Calculated properties

## V8C7 [P4332], dilute F solute
DFT-r2SCAN results
heat of solution of F on C's site: -1.27 eV
heat of solution of F on C's site at saturation: 2.70 eV
change of volume by one atom of F on C's site: 2.8 Å³

## Hf₂TiC₃ [P3̄m1], isolated F solute atom
DFT-r2SCAN results
heat of solution of F on C's site: -4.71 eV
heat of solution of F on C's site at saturation: 0.07 eV
change of volume by one atom of F on C's site: 3.5 Å³